Simulation summary

V5Ni4Pd (space group P4/mmm) by DFT-r2SCAN -> V–Ni nearest-neighbor distance 2.55 Å, minimum Ni–Ni interatomic distance 2.56 Å, minimum Pd–Pd interatomic distance 2.56 Å, minimum V–V interatomic distance 2.56 Å
C₁₀H₁₀N₂O (space group P-1, triclinic) by r2SCAN+rVV10 -> H–N nearest-neighbor distance 1.03 Å, C–H nearest-neighbor distance 1.08 Å, C–O nearest-neighbor distance 1.24 Å, C–N nearest-neighbor distance 1.29 Å, minimum C–C interatomic distance 1.38 Å
K₂VAs₂ (space group Ibam, orthorhombic) by r2SCAN+rVV10 -> V–As nearest-neighbor distance 2.41 Å, K–As nearest-neighbor distance 3.34 Å
Zn₂Cr₃O₈ (space group P6₃mc, hexagonal) by r2SCAN+U -> Cr–O nearest-neighbor distance 1.85 Å, Zn–O nearest-neighbor distance 1.94 Å
Co5RhPt6 (space group Immm) by DFT-r2SCAN -> Co–Pt nearest-neighbor distance 2.63 Å, Co–Rh nearest-neighbor distance 2.67 Å
SrCu2Ga2 (space group P4/nmm) by DFT-r2SCAN -> Cu–Ga nearest-neighbor distance 2.46 Å, Sr–Cu nearest-neighbor distance 3.28 Å
HfNbCN (space group R3m, rhombohedral) by DFT-r2SCAN -> Nb–C nearest-neighbor distance 2.22 Å, Hf–C nearest-neighbor distance 2.25 Å, Hf–N nearest-neighbor distance 2.28 Å
NiV₂(PO₄)₃ (space group P-1, triclinic) by r2SCAN+U -> P–O nearest-neighbor distance 1.50 Å, V–O nearest-neighbor distance 1.86 Å, Ni–O nearest-neighbor distance 2.09 Å
Pd₅AlSn (space group P4/mmm, tetragonal) by DFT-r2SCAN -> Pd–Sn nearest-neighbor distance 2.68 Å, Pd–Al nearest-neighbor distance 2.71 Å, minimum Pd–Pd interatomic distance 2.71 Å
Y₃SnCN (space group P-3m1, trigonal) by DFT-r2SCAN -> Y–C nearest-neighbor distance 2.40 Å, Y–N nearest-neighbor distance 2.41 Å, Y–Sn nearest-neighbor distance 3.27 Å
V2Pd8In (space group C2/m) by DFT-r2SCAN -> V–Pd nearest-neighbor distance 2.68 Å, Pd–In nearest-neighbor distance 2.75 Å
tetragonal tungsten bronze Ba₃TiNb₄O₁₅ by DFT-r2SCAN -> Ti–O nearest-neighbor distance 1.73 Å, Nb–O nearest-neighbor distance 1.87 Å, Ba–O nearest-neighbor distance 2.75 Å